First-principles data

CdF3Na [R3c] by HSE06, on the structure from r2SCAN → high-frequency dielectric constant (HSE06) 2.10
C4CdHgN4S4 [I-4] by HSE06, on the structure from r2SCAN → high-frequency dielectric constant (HSE06) 3.31